Crystal & System & Functional & Remark & E° vs SHE [V] \\
\hline
reduction [AsO$_2$(HPO$_4$)(OH)]²⁻ + 2 H⁺ + 2 e⁻ = [As(PO$_4$)(OH)$_2$]²⁻ + H$_2$O in aqueous solution & ligand, in any protonation state: phosphate & r2SCAN-D4/SMD//B3LYP-D4 with 12 explicit outer waters & the method's mean absolute error on like measurements is 0.30 V & 0.32 \\
the aqueous half-reaction [WOF3(OH)(H2O)] + H⁺ + e⁻ ⇌ [WOF3(H2O)2] & - & ωB97M-V/SMD//B3LYP-D4 with no outer waters & this method missed its lab check; the method's mean absolute error on like measurements is 0.49 V & -0.24 \\
the aqueous half-reaction [MoO2F(OH)(H2O)2] + e⁻ ⇌ [MoOF(OH)3(H2O)]⁻ & - & ωB97M-V/SMD//B3LYP-D4 with 12 explicit outer waters & the method's mean absolute error on like measurements is 0.19 V & 0.06 \\
2H⁺/2e⁻ reduction of [GeF$_2$(OH)$_3$]⁻ to [GeF$_2$(OH)]⁻ and 2 H$_2$O in water & - & r2SCAN-D4/SMD//B3LYP-D4 with 12 explicit outer waters & the method's mean absolute error on like measurements is 0.30 V & -0.26 \\